First-principles data

compound; symmetry; system; functional; remark; result
otherwise H-passivated Si(001)-(2×1) surface; -; band of the antisymmetric Si-H stretch of SiH3 bonded to Si (one mode per cell) at the reacting site after the step Si2H6(g) → SiH3* + SiH3* (at neighbouring atoms of two dimers in one row (bare Si and bare Ge)), in-plane cell area of 2.4 nm²; rev-vdW-DF2; the product may have lower forms; harmonic vibrational wavenumber ν̃ 2142 1/cm
a-SiO2 with 4.1 surface OH sites per nm²; -; "band of the O-H stretch of hydrogen-bonded OH bonded to Si (the 3rd highest in wavenumber of 3 such; one mode per cell) at the reacting site after the step O-H* + SiMe3(NMe2) → O-SiMe2(NMe2)* + CH4, in-plane cell area of 1.5 nm²"; PBEsol; "such values missed their lab check in r2SCAN+rVV10; one small patch, and a learned potential made the glass; the product may have lower forms"; harmonic vibrational wavenumber ν̃ 1577 1/cm
otherwise H-covered 3C-SiC(001)-2×1; -; band of the Si-H stretch of SiH bonded to two C and Si (one mode per cell) at the reacting site after the step C2H2(g) → C2H2* (at the two atoms of one dimer (bare Si and bare Si)), in-plane cell area of 1.5 nm²; PBEsol; the product may have lower forms; harmonic vibrational wavenumber ν̃ 2093 1/cm
monoclinic hafnium(IV) oxide; P21/c; complex formed by tantalum incorporated on the hafnium sublattice and hydrogen at an interstitial site, charge 0, C1 symmetry, local vibrational mode: the highest of 3, mainly a stretch of Ta-H; PBEsol at r²SCAN's lattice; -; ω_harm 1780 1/cm